BaSrCa2Te4 (P2/m) / r2SCAN+rVV10 / C11 66.4 GPa / C12 19.8 GPa / C13 26.7 GPa / C22 66.0 GPa / C23 26.7 GPa / C33 61.0 GPa
Ta5Ru (C2/m) / DFT-r2SCAN / C11 334 GPa / C12 179 GPa / C13 152 GPa / C22 339 GPa / C23 170 GPa / C33 350 GPa
tetragonal Ta9O21(PO4) (I-4, No. 82) / DFT-r2SCAN / C16 -75.6 GPa
triclinic VN3S2Cl2 (P-1, No. 2) / r2SCAN+rVV10 / C11 51.0 GPa / C12 11.6 GPa / C13 6.2 GPa / C22 24.5 GPa / C23 9.0 GPa / C33 35.2 GPa
monoclinic Sn4Se5S (C2/m, No. 12) / r2SCAN+rVV10 / C46 -5.5 GPa
Ca2NiSi (R3m) / r2SCAN+rVV10 / C11 86.8 GPa / C12 29.2 GPa / C13 12.6 GPa / C33 46.8 GPa / C44 6.3 GPa / C14 2.9 GPa
monoclinic indium tin telluride InSnTe3 (C2/m, No. 12) / r2SCAN+rVV10 / C46 -2.8 GPa
tetragonal intermetallic Mg9In2Bi (P4/mmm, No. 123) / DFT-r2SCAN / C11 71.3 GPa / C12 31.5 GPa / C13 28.8 GPa / C33 75.6 GPa / C44 19.2 GPa / C66 23.6 GPa
Ca2Ta2VO8 (C2/c) / r2SCAN+U / C44 66.6 GPa / C55 55.4 GPa / C66 41.3 GPa / C15 19.5 GPa / C25 -7.7 GPa / C35 28.7 GPa
orthorhombic calcium indium bromide CaInBr3 (Cmcm, No. 63) / r2SCAN+rVV10 / C11 40.6 GPa / C12 18.6 GPa / C13 15.9 GPa / C22 27.6 GPa / C23 17.1 GPa / C33 45.1 GPa
tetragonal intermetallic MoNi12Sn3 (P4/mmm, No. 123) / DFT-r2SCAN / C11 289 GPa / C12 152 GPa / C13 156 GPa / C33 281 GPa / C44 106 GPa / C66 107 GPa
La2MgRh3Ga4 (P-4m2) / DFT-r2SCAN / C11 105 GPa / C12 98.1 GPa / C13 93.3 GPa / C33 138 GPa / C44 39.8 GPa / C66 10.7 GPa
CaRhGa6 (P4/mmm) / DFT-r2SCAN / C11 129 GPa / C12 39.7 GPa / C13 67.2 GPa / C33 124 GPa / C44 30.0 GPa / C66 28.4 GPa
YPdAl4Ge2 (R-3m) / DFT-r2SCAN / C11 175 GPa / C12 61.5 GPa / C13 46.7 GPa / C33 167 GPa / C44 53.2 GPa / C14 11.7 GPa
Ca2H3Br (P-3m1) / DFT-r2SCAN / C11 88.6 GPa / C12 35.0 GPa / C13 17.1 GPa / C33 88.9 GPa / C44 29.9 GPa / C14 8.1 GPa
Sr2Cu2CoO2Se2 (I4/mmm) / DFT-r2SCAN / C11 173 GPa / C12 68.5 GPa / C13 54.7 GPa / C33 95.1 GPa / C44 29.6 GPa / C66 51.8 GPa
monoclinic Cs2SiTe4 (C2/m, No. 12) / r2SCAN+rVV10 / C44 2.8 GPa / C55 8.5 GPa / C66 3.1 GPa / C15 1.9 GPa / C25 0.3 GPa / C35 -3.1 GPa
triclinic titanium selenide Ti2Se9 (P-1, No. 2) / r2SCAN+rVV10 / C24 7.8 GPa / C25 5.4 GPa / C26 5.3 GPa / C34 9.6 GPa / C35 8.3 GPa / C36 5.8 GPa
orthorhombic intermetallic YMgGa3 (Cmcm, No. 63) / DFT-r2SCAN / C11 108 GPa / C12 36.8 GPa / C13 27.3 GPa / C22 155 GPa / C23 46.3 GPa / C33 159 GPa
monoclinic Cu2ZnSiTeS3 (Cm, No. 8) / DFT-r2SCAN / C44 48.1 GPa / C55 46.5 GPa / C66 21.8 GPa / C15 -0.5 GPa / C25 -2.3 GPa / C35 0.4 GPa
monoclinic silver iron oxide AgFeO2 (C2/c, No. 15) / r2SCAN+U / C46 -10.4 GPa
Sr3Tl5 (Cmcm) / DFT-r2SCAN / C44 2.1 GPa / C55 21.6 GPa / C66 13.3 GPa
tetragonal zirconium vanadium germanide ZrVGe (P4/nmm, No. 129) / DFT-r2SCAN / C11 189 GPa / C12 136 GPa / C13 73.1 GPa / C33 300 GPa / C44 101 GPa / C66 150 GPa
triclinic silver cobalt aluminum fluoride Ag2CoAlF7 (P-1, No. 2) / r2SCAN+U / C45 -0.6 GPa / C46 0.2 GPa / C56 -3.6 GPa
triclinic CuMg2(PO4)2 (P-1, No. 2) / DFT-r2SCAN / C24 12.3 GPa / C25 9.6 GPa / C26 -13.2 GPa / C34 30.8 GPa / C35 16.5 GPa / C36 -4.2 GPa
rhombohedral intermetallic YNi4ZnSn2 (R-3m, No. 166) / DFT-r2SCAN / C11 204 GPa / C12 123 GPa / C13 80.1 GPa / C33 132 GPa / C44 44.8 GPa / C14 -10.2 GPa
monoclinic Pt8Si2B (C2/m, No. 12) / DFT-r2SCAN / C44 31.5 GPa / C55 77.5 GPa / C66 123 GPa / C15 -21.0 GPa / C25 -54.1 GPa / C35 70.5 GPa
hexagonal intermetallic Hf3Pd2CuZn3 (P-62m, No. 189) / DFT-r2SCAN / C11 209 GPa / C12 102 GPa / C13 131 GPa / C33 161 GPa / C44 77.8 GPa
Mg8Sb (I4/mmm) / DFT-r2SCAN / C11 63.5 GPa / C12 29.0 GPa / C13 33.9 GPa / C33 56.1 GPa / C44 25.2 GPa / C66 7.4 GPa
Zr4Ga2S (C2/m) / DFT-r2SCAN / C46 17.7 GPa
Mg3PtO2(BO3)2 (C2/m) / DFT-r2SCAN / C11 284 GPa / C12 71.1 GPa / C13 100 GPa / C22 270 GPa / C23 79.7 GPa / C33 338 GPa
cubic intermetallic LaScIr4 (F-43m, No. 216) / DFT-r2SCAN / C11 260 GPa / C12 177 GPa / C44 80.1 GPa